Simulation summary

1. Pd3Be [Cmcm], r2SCAN structure, axes a < c < b: PBEsol ballistic conductance per unit area across the (001) plane 0.529 ×10¹⁵ S/m², ballistic conductance per unit area across the (100) plane 0.750 ×10¹⁵ S/m², ballistic conductance per unit area across the (010) plane 0.565 ×10¹⁵ S/m², ballistic conductance per unit area across the (110) plane 0.726 ×10¹⁵ S/m², ballistic conductance per unit area across the (101) plane 0.712 ×10¹⁵ S/m², ballistic conductance per unit area across the (011) plane 0.524 ×10¹⁵ S/m²
2. polar orthorhombic (Pca21) HfO2 with Zr on 75% of the cation sites, stress-free, one quasi-random Zr24Hf8O64 cell, uniform polarization reversal with oxygen crossing the cation planes, through Pbcm: LDA (remark: not checked against measurements) switching barrier Eb 139.2 meV per formula unit, ΔE between final and initial polarization states, E_final − E_initial, with dopants kept on their original sites 0.0 meV per formula unit, spontaneous polarization Ps (half the switched charge along c) 66.4 μC/cm²
3. F/a-Al2O3 at 7.2 F atoms nm⁻², Cl atom (in Cl3Hf; bonded to Hf; Cl-Hf 2.33 Å) of reacted HfCl4 (split into Cl3Hf (on F and O) and Cl (on Al)), surface coverage 0.90 nm⁻²: PBEsol ΔSCF on r2SCAN+rVV10 geometries (remark: not checked against measurements; one small patch, and a learned potential made the glass; the surface is metastable, as it has a lower form; other products may be lower) EB(Cl 2p3/2) − EB(Cl 2p3/2, Cl bonded to Hf in HfCl4 gas) -0.83 eV
4. interstitially incorporated Sn in amorphous Al2O3, q = +2 e, Fermi level in mid-gap, arithmetic mean over the global-minimum sites of the cells: PBEsol on r2SCAN geometries (remark: not checked against measurements; a learned potential made the glass; this method may prefer other sites) E_sol (ref. bulk Sn) 0.93 eV, solution energy (atomic Sn reference) -2.63 eV
5. 4H-carborundum, nickel replacing silicon (Ni_Si), at the h site of Si, total magnetic moment 3 μ_B for q = -1 and 2 μ_B for q = -2: DD-r2SCAN (remark: such values missed their lab check) vertical emission energy for radiative capture of an electron by the defect in charge state -1 0.78 eV, vertical optical ionization energy, electron to the conduction band, initial charge state -2 1.39 eV, photon energy of vertical emission on hole capture at charge -2, if radiative 2.11 eV, optical ionization energy (vertical) for hole detrapping from charge -1 2.73 eV
6. Ni2Al3 [P-3m1, No. 164], silicon replacing nickel (Si_Ni): r2SCAN + defect scattering theory (remark: not checked against measurements) direction-averaged residual resistivity per atomic percent in the dilute limit 12.6 μΩ cm per at.%, dilute-limit defect resistivity per at.% for current along a 9.56 μΩ cm per at.%, specific residual resistivity along the c axis (dilute limit) 18.6 μΩ cm per at.%
7. beta-trisilicon tetranitride, nitrogen self-interstitial (N_i), charge +2, spin 1/2, about Cs symmetry, nucleus: N with 3 Si at 1.68 to 1.76 Å, 3.35 Å from the atom with the most spin, mean of 2 alike: r2SCAN on HSE06 geometries ¹⁴N quadrupole coupling constant e²qQ/h -1.92 MHz, Voronoi atomic spin population ρ 0.026 electrons
8. HCOOH adsorbed on bare θ-TaN(0001), ending in Ta, coverage 1.12 per nm², reacted: split into CH2O (on Ta) and O (on Ta), 1 C-O bond opened: vdW-DF2 (remark: the same calculation in r2SCAN+rVV10 missed its lab check; the surface is metastable, as it has a lower form; other products may be lower) reactive adsorption energy from the gas (negative if exothermic) -4.29 eV